Within r²SCAN, Li3Ni2N2 [Pmm2] is found to have a shear modulus μ of 38 GPa and an E-modulus of 97 GPa.
Y<sub>2</sub>ZnNiSe<sub>5</sub> [P1, triclinic] was studied in r²SCAN+rVV10, where its ρ equals 5.10 g/cm3, its E<sub>compound</sub> − E<sub>competing</sub> phases equals 69 meV/atom, its atomization energy per atom equals 4.61 eV per atom and its DOS at the Fermi level equals 0.07 per eV per atom.
Fe2Co2B [Pm] was studied in r²SCAN, where its theoretical band gap E<sub>g</sub> equals 0.0 eV.
Na<sub>2</sub>SnOsO<sub>6</sub> [C2/m, monoclinic] was studied in HSE, where its theoretical band gap E<sub>g</sub> equals 0.0 eV.